cubic MgTiNiPt in F4̄3m | r2SCAN meta-GGA | sizes of spin moments (with spin-orbit coupling, Ni): 0.64 μB